compound, symmetry, case, measured, method, remark, result
BaSrIrMg, R3m, -, -, r²SCAN, doubtful, Fermi velocity averaged over the Fermi surface 3.445 10⁵ m/s
Zr2PbB, R-3m, on the lattice of Zr2GaB, -, r²SCAN, doubtful, Fermi velocity averaged over the Fermi surface 5.395 10⁵ m/s
Ba₂IrAu, "R3m, rhombohedral", -, -, mTASK, -, Fermi velocity averaged over the Fermi surface 2.396 10⁵ m/s
AgCuAuSn, "Pmmm, orthorhombic", -, -, rVV10, doubtful, Fermi velocity averaged over the Fermi surface 10.69 10⁵ m/s
La2AgHg, Fm-3m, -, -, r²SCAN, -, Fermi velocity averaged over the Fermi surface 4.035 10⁵ m/s; polycrystalline shear modulus in the Voigt-Reuss-Hill approximation 16.24 GPa; Young's modulus (Voigt–Reuss–Hill average) 44.37 GPa; c11 67.70 GPa; c12 48.81 GPa; c44 23.35 GPa
InBi, P-6m2, -2% uniaxial strain along [0001], -, r²SCAN, -, Fermi velocity averaged over the Fermi surface 10.13 10⁵ m/s
NbZrN2, P-6m2, on the lattice of HfZrN2, -, PBEsol+SOC, doubtful, Fermi velocity averaged over the Fermi surface 4.007 10⁵ m/s
VPd3, Pm-3m, +0.5% biaxial strain in the (001) plane, -, AM05, doubtful, Fermi velocity averaged over the Fermi surface 2.095 10⁵ m/s
B2 CoAl, -, -, Young's modulus = 294 GPa (B2), r²SCAN, -, Fermi velocity averaged over the Fermi surface 3.139 10⁵ m/s; polycrystalline shear modulus in the Voigt-Reuss-Hill approximation 132.9 GPa; Young's modulus (Voigt–Reuss–Hill average) 326.1 GPa; c11 330.1 GPa; c44 162.9 GPa; polycrystalline shear wave velocity 4.574 km s⁻¹
MgNbPt₂, "P4/mmm, tetragonal", -, -, TPSS, doubtful, Fermi velocity averaged over the Fermi surface 5.848 10⁵ m/s
AgBi₂Sb, "Pmmm, orthorhombic", -, -, LDA, doubtful, Fermi velocity averaged over the Fermi surface 7.975 10⁵ m/s
HfPo, "P6₃/mmc, hexagonal", -, -, GGA-PBEsol, -, Fermi velocity averaged over the Fermi surface 2.235 10⁵ m/s
Ag2AuSn, P3m1, -, -, r²SCAN, doubtful, Fermi velocity averaged over the Fermi surface 11.12 10⁵ m/s
CaIn₂Sb, "P4/mmm, tetragonal", -, -, HSE, doubtful, Fermi velocity averaged over the Fermi surface 7.587 10⁵ m/s
Hf₂GaC, "R3m, rhombohedral", 6 GPa, -, r2SCAN+SOC, -, Fermi velocity averaged over the Fermi surface 6.299 10⁵ m/s
Hf₂Sn, "I4/mmm, tetragonal", biaxially strained by +1.5% in the (001) plane, -, MN15-L, -, Fermi velocity averaged over the Fermi surface 3.527 10⁵ m/s
Ca₂In, "I4/mmm, tetragonal", -, -, optB88-vdW, -, Fermi velocity averaged over the Fermi surface 5.225 10⁵ m/s
PdCu, "Pmmn, orthorhombic", with the lattice vectors of PdAg, -, LDA, -, Fermi velocity averaged over the Fermi surface 3.569 10⁵ m/s
PbZnTe₂, "Amm2, orthorhombic", -, -, rev-vdW-DF2, doubtful, Fermi velocity averaged over the Fermi surface 4.860 10⁵ m/s
α-Ta₂C, "P3̄m1, trigonal", -, -, TPSS, doubtful, Fermi velocity averaged over the Fermi surface 4.189 10⁵ m/s
PtCu₃, "Pm3̄m, cubic", [110] axis strained uniaxially by +1.5%, -, LDA (VWN), doubtful, Fermi velocity averaged over the Fermi surface 5.119 10⁵ m/s
TiSe₂, "R3̄m, rhombohedral", biaxially strained by +2.4% in the (0001) plane, -, SOGGA, -, Fermi velocity averaged over the Fermi surface 3.344 10⁵ m/s
LaBi, "P4/mmm, tetragonal", 4.5 GPa, -, LDA, doubtful, Fermi velocity averaged over the Fermi surface 3.671 10⁵ m/s
NbNi₂Al, "P4/mmm, tetragonal", -, -, GGA-PBEsol, doubtful, Fermi velocity averaged over the Fermi surface 4.382 10⁵ m/s